formula, symmetry, method, remark, ΔHf [eV atom⁻¹], measured
cubic FeCrV2, Fm-3m, MACE-MPA-0 (machine-learned potential), -, -0.14, -
monoclinic GaIn5N6, P2/m, LDA, -, -0.04, -
orthorhombic Zn5Rh3, Cmmm, HSE06, doubtful: it includes the strain energy of another functional's geometry, -0.52, -
cubic AgAuYCa, F-43m, LDA, -, -0.62, -
Rb2Pd3Se4, Fmmm, r²SCAN+D3(BJ), -, -0.81, -
monoclinic ZnPtMg, Pm, PBEsol, -, -0.52, -
tetragonal RbNa2PS4, I-42m, PBEsol, -, -0.95, -
MgCaScIn, F-43m, AM05, -, -0.26, -
HgGa4P4Se, R3m, r²SCAN, -, -0.45, -
tetragonal CdNaAsO4, I-4, r²SCAN, -, -1.53, -
TiTaCSe2, P3m1, rVV10, -, -0.83, -
inverse Heusler GaFeMn2, F-43m, HSE06, doubtful, 0.07, -
tetragonal Ga4SiGeS2, I-4, HSE06, -, -0.34, -
monoclinic GaAl3Mg2O8, Cm, HSE06, -, -2.77, -
rhombohedral Ga2In5N3As4, R3m, LDA, doubtful: it includes the strain energy of another functional's geometry, 0.01, -
monoclinic ordered PbSe0.75Te0.25, C2/m, LDA, doubtful: it includes the strain energy of another functional's geometry, -0.45, -
hexagonal AlSc2N, P63/mmc, PBEsol, -, -1.21, -
trigonal AlZnAu2Mg, P3m1, PBEsol, -, -0.41, -
tetragonal SnAgCu, P4/nmm, PBEsol, -, 0.12, -
tetragonal Zr2CO, P4mm, PBEsol, -, -1.80, -
monoclinic BiBa2SbO2Te3, Cm, r²SCAN+D3(BJ), doubtful: it includes the strain energy of another functional's geometry, -1.56, -
cubic TaTi3C, Pm-3m, RPA@r²SCAN, -, -0.25, -
orthorhombic TaGaO4, Pnc2, MACE-MPA-0+D3(BJ) (machine-learned potential), -, -2.63, -
orthorhombic Zn2SrBaO4, Pmn21, PBEsol, -, -2.12, -
monoclinic Bi6ZrHf2Ca3, C2/m, HSE06, -, -0.64, -
hexagonal InZnTi4O2, P-6m2, HSE06, -, -1.32, -
monoclinic Al3Sc3PNO6, Cm, r²SCAN+D3(BJ)-ATM, -, -2.75, -
rhombohedral Bi2Te3, R3m, HSE06+D3(BJ), doubtful: it includes the strain energy of another functional's geometry, -0.22, Bi2Te3 (R-3m): formation enthalpy -0.16 eV/atom (298 K)
tetragonal NiZnHf, I4mm, r²SCAN+rVV10, -, -0.27, -
orthorhombic Zn3BeS2Se2, Amm2, HSE06, -, -0.90, -
PdAuAgSn2, P3m1, r²SCAN+SOC, -, -0.10, -
orthorhombic In4N2AsSb, Pmm2, HSE06, -, 0.20, -